{"compound": "Pt3Zn2", "system": "(0001) film, about 11 Å thick ({111} on the underlying cubic axes), with Rh for the outermost Pt", "method": "PBEsol+DMFT", "largest long-lived d-shell local moment in the paramagnetic state [μB]": 0.145, "maximum short-time (τ = 0) d-shell moment [μB]": 1.188, "mass enhancement factor": 1.261}
{"compound": "TlPdF3", "space_group": "Pm-3m", "system": "Hg substituting for Tl, 1 in 8", "method": "hybrid DFT (HSE06)", "mean density of states in a window of roughly ±0.4 eV centred on E_F [states/eV per atom]": 0.257}
{"compound": "Ta3Mo4", "space_group": "R-3m", "system": "(10-11) surface, 11.4 Å film", "method": "DFT (r2SCAN)", "mean density of states in a window of roughly ±0.2 eV centred on E_F [states/eV per atom]": 0.721}
{"compound": "Pb3SeTe2(0 0 1)", "space_group": "Immm, orthorhombic", "system": "thickness t = 6.7 Å", "method": "DFT-PBEsol", "computed electronic band gap [eV]": 0.00}
{"compound": "Ta2Cr2O11", "space_group": "R-3m, rhombohedral", "system": "sulfur incorporated on the oxygen sublattice (site 3 of 3), site fraction 1/22", "method": "hybrid DFT (HSE06)", "computed widest DOS gap near the Fermi level E_F [eV]": 1.995, "computed highest occupied to lowest unoccupied eigenvalue gap [eV]": 1.995}
{"compound": "SrCuAsF", "space_group": "P4/nmm, tetragonal", "method": "PET-MAD-S 1.6 (machine-learned potential)", "atomic volume [Å³ per atom]": 18.2}
{"compound": "PdSn2", "space_group": "Fm-3m, cubic", "system": "neutral tin-site vacancy, 24-site supercell, μ_Pd at the Pd-rich limit", "method": "DFT (r2SCAN)", "E_f [eV]": 0.35}
{"compound": "La2Pt4Ga3Si", "space_group": "P-4m2, tetragonal", "system": "neutral silicon antisite on the gallium site (4-fold site), 30-atom cell, μ_i = μ_i(pure element)", "method": "hybrid DFT (HSE06)", "remark": "doubtful: it includes the strain energy of another functional's geometry", "E_f [eV]": -0.33}
{"compound": "ordered KTa0.5Nb0.5O3", "space_group": "Fm-3m, cubic", "method": "SevenNet-l3i5 (machine-learned potential)", "E_f [eV per atom]": -2.55}
{"compound": "BiSbSeTe2", "space_group": "R-3m, rhombohedral", "system": "freestanding sheet, 2 layers thick", "method": "rev-vdW-DF2", "CBM effective mass [m_e]": 0.08}
{"compound": "Be12Mo", "space_group": "I4/mmm, tetragonal", "system": "neutral molybdenum-site vacancy, supercell of 52 atoms", "method": "DFT (r2SCAN)", "mean density of states in a window of roughly ±0.4 eV centred on E_F [states/eV per atom]": 0.165}
{"compound": "strontium phosphide(10-10)", "space_group": "P-3m1, trigonal", "system": "thickness t = 13.2 Å", "method": "WC", "remark": "doubtful: it includes the strain energy of another functional's geometry", "γ_surf [J/m^2]": 1.08}
{"compound": "IrGe4", "space_group": "P3121", "system": "Re substituting for Ir, 1 in 6", "method": "N12", "remark": "doubtful: it includes the strain energy of another functional's geometry", "energy of substitution [eV]": 1.63}
{"compound": "LaNi4Ge2", "space_group": "I4/mcm, tetragonal", "method": "DFT (r2SCAN)", "unit-cell parameter a [Å]": 7.421, "unit cell dimension c [Å]": 7.442, "mass per unit volume [g/cm3]": 8.410, "average nearest-neighbor distance ⟨d_NN⟩ [Å]": 2.482, "minimum nearest-neighbour distance [Å]": 2.384}
{"compound": "VNi14Ga", "space_group": "P4/mmm, tetragonal", "system": "silver incorporated on the nickel sublattice (site 1 of 5), site fraction 1/28", "method": "DFT (r2SCAN)", "remark": "doubtful", "energy of substitution [eV]": 1.07}
{"compound": "BaAgF6(11-20)", "space_group": "R-3m, rhombohedral", "system": "thickness t = 3.8 Å", "method": "BLYP", "vacuum work function [eV]": 7.43}
{"compound": "ordered La2Ru2Al0.5Ga0.5", "space_group": "C2, monoclinic", "method": "DFT (r2SCAN)", "atomic volume [Å³ per atom]": 22.2}
{"compound": "ScPb2BiO6", "space_group": "P2_1/c, monoclinic", "method": "DFT (LDA)", "hole effective mass (harmonic mean over directions) [m_e]": 2.122}
{"compound": "Pt3Sn2(0 0 1)", "space_group": "Pnma, orthorhombic", "system": "thickness t = 8.8 Å", "method": "DFT (LDA)", "remark": "doubtful", "mean density of states in a window of roughly ±0.2 eV centred on E_F [states/eV per atom]": 0.609}
{"compound": "wurtz-stannite copper zinc silicon sulfide", "system": "iron incorporated on the copper sublattice, site fraction 1/8", "method": "DFT-PBEsol", "energy of substitution [eV]": 1.12}
{"compound": "La2Pd2Ge(1 0 1)", "space_group": "P4/mbm, tetragonal", "system": "thickness t = 10.6 Å", "method": "r2SCAN+D3(BJ)-ATM", "mean density of states in a window of roughly ±0.2 eV centred on E_F [states/eV per atom]": 0.515}
{"compound": "Hf2Nb4C3", "space_group": "C2/m, monoclinic", "method": "mBEEF", "computed electronic band gap [eV]": 0.00}
{"compound": "cubic calcium metagermanate perovskite", "method": "DFT (r2SCAN)", "isotropic aggregate V_P [km/s]": 8.688, "S-wave velocity of the polycrystalline material [km/s]": 5.151, "Debye temperature Θ_D from the average sound velocity [K]": 778.0, "lab value": "CaGeO3 (perovskite, Pnma): longitudinal speed of sound 8.15 km/s (isotropic aggregate value), transverse speed of sound 4.59 km/s"}
{"compound": "ScTiSi", "space_group": "P4/nmm", "method": "optPBE-vdW", "atomic volume [Å³ per atom]": 18.2}